Computed values

formula & space group & case & lab value & functional & remark & result \\
\hline
Ti2ZrSr3O9 & P4/mmm, #123 & under biaxial strain of -3% in the (001) plane & - & PET-OMAD-S (machine-learned potential) & - & energy relative to the unstrained cell 29.07 meV/atom; mean in-plane stress, positive in tension -13.11 GPa \\
ScSbSe3 & R3m, #160 & - & - & DFT-r2SCAN & doubtful: it includes the strain energy of another functional's geometry & energy of formation -0.54 eV/atom \\
wurtzite AlP & P63mc & - & AlP (F-43m): Debye temperature 687 K (300 K) & DFT-PBE & - & elastic Debye temperature 535.4 K \\
GeSi3C3Sn & P3m1, #156 & at 3 GPa & - & rev-vdW-DF2 & - & lattice constant a 3.192 Å; lattice constant c 25.15 Å; density 4.663 g/cm³; mean distance to the nearest neighbour 1.991 Å; shortest distance from Sn to its first shell of neighbours 2.044 Å; longest distance from Sn to its first shell of neighbours 2.251 Å \\